Simulation summary

Compound; Functional; Remark; Result
CaNb2O4 (100) [Pbcm] on a BeTe (110) [F-43m] substrate; r2SCAN+rVV10; -; "work of separation 0.838 J/m²; shortest distance across 2.53 Å; interface dipole 0.0235 eV"
P63mc CdSe(10-10) on P21/c LaVO4(010), fit 3; r2SCAN+rVV10; -; "work of separation 0.450 J/m²; shortest distance across 2.30 Å; interface dipole 0.506 eV"
Pd(001) on CaF2(110) (fluorite structure); r2SCAN+rVV10; this method failed a lab check: a work of adhesion's change between two substrates; "work of separation 0.690 J/m²; work of adhesion (at most twice the metal's surface energy) 0.690 J/m²; contact angle 132 degrees"
CaPtO3 (010) [Cmcm] on a SnS2 (0001) [P-3m1] substrate; r2SCAN+rVV10; -; "work of separation 0.950 J/m²; shortest distance across 2.92 Å; interface dipole -3.74 eV"
NiB (010) [Cmcm] on a PaN (111) [Fm-3m] substrate; r2SCAN+rVV10; -; "work of separation 3.73 J/m²; shortest distance across 2.75 Å; contact potential 1.90 eV"
Fm-3m Ir(110) on Cmcm BaPd(010); r2SCAN+rVV10; -; "work of separation 2.44 J/m²; shortest distance across 2.63 Å; contact potential 2.96 eV"
MgO (100) [Fm-3m] on a CaO2 (001) [I4/mmm] substrate; r2SCAN+rVV10; -; "work of separation 0.467 J/m²; shortest distance across 2.67 Å; interface dipole -0.106 eV"
AlF3 (10-14) [R-3c] on a Ca3SnO (110) [Pm-3m] substrate; r2SCAN+rVV10; -; "work of separation 1.00 J/m²; shortest distance across 2.29 Å; interface dipole 2.98 eV"
YF3 (111) [Pnma] on a Li2AgSb (110) [F-43m] substrate; r2SCAN+rVV10; -; "work of separation 1.13 J/m²; shortest distance across 1.85 Å; interface dipole -0.578 eV"
R-3c IrF3(01-12) on Pnna SnWO4(010); r2SCAN+rVV10; -; "work of separation 1.61 J/m²; shortest distance across 2.21 Å; interface dipole 2.90 eV"
PdAs2 (110) [Pa-3] on an InSe (0001) [P63/mmc] substrate; r2SCAN+rVV10; this method failed a lab check: work of separation; work of separation 0.288 J/m²
Cu2ZnSiS4 (010) [Pmn21] on a ZrO2 (101) [P42/nmc] substrate; r2SCAN+rVV10; -; "work of separation 0.817 J/m²; shortest distance across 2.06 Å; interface dipole 0.295 eV"
Al (111) [Fm-3m] on a Mg2Sn (111) [Fm-3m] substrate; r2SCAN+rVV10; this method failed a lab check: work of separation; work of separation 0.978 J/m²
Mg3Sb2 (10-11) [P-3m1] on a KCl (100) [Fm-3m] substrate, coincidence cell 2; r2SCAN+rVV10; -; "work of separation 0.436 J/m²; shortest distance across 2.47 Å; interface dipole 1.24 eV"
Pm-3m Na3OCl(100) on P-4m2 AlInP2(100) [zincblende (110)], fit 2; r2SCAN+rVV10; -; "work of separation 1.31 J/m²; shortest distance across 1.72 Å; interface dipole -2.09 eV"
HoRh (110) [Pm-3m] on a TlBiTe2 (10-14) [R-3m] substrate; r2SCAN+rVV10; this method failed a lab check: work of separation; work of separation 1.76 J/m²